Computed values

At the DFT-r2SCAN level, Sc4HfAs5 (space group Immm) shows a ρλ along the worst axis of 40.6 ×10⁻¹⁶ Ω m².
At the DFT-r2SCAN level, BaCu2Ga2 (space group C2/c) shows a ρλ along the worst axis of 39.6 ×10⁻¹⁶ Ω m².
According to DFT-r2SCAN, Ca₂CuGe₆ (space group #38) has a ρλ along the worst axis of 122 ×10⁻¹⁶ Ω m².
At the DFT-r2SCAN level, Fe₃PdP₂ (space group #26) shows a ρλ along the worst axis of 69.4 ×10⁻¹⁶ Ω m².
According to DFT-r2SCAN, YPdAuSi₂ (space group #119) has a ρλ along the worst axis of 16.7 ×10⁻¹⁶ Ω m².
At the DFT-r2SCAN level, La₂PdGe (space group #38) shows a ρλ along the worst axis of 157 ×10⁻¹⁶ Ω m².
At the DFT-r2SCAN level, Fe₂IrPd (space group #47) shows a ρλ along the worst axis of 30.2 ×10⁻¹⁶ Ω m².
At the DFT-r2SCAN level, YAuGe (space group #186) shows a ρλ along the worst axis of 295 ×10⁻¹⁶ Ω m².
According to DFT-r2SCAN, Sc₃GaS₂ (space group #71) has a ρλ along the worst axis of 39.1 ×10⁻¹⁶ Ω m².
According to r²SCAN+rVV10, Cs₃Sb₂ (space group #15) has a ρλ along the worst axis of 221 ×10⁻¹⁶ Ω m² and a current spin polarization of -100 %.
According to DFT-r2SCAN, Hf₃Co₂RhGa₃ (space group #189) has a ρλ along the worst axis of 24.5 ×10⁻¹⁶ Ω m².
According to DFT-r2SCAN, Tm₂Zn₁₇ (space group #194) has a ρλ along the worst axis of 21.0 ×10⁻¹⁶ Ω m².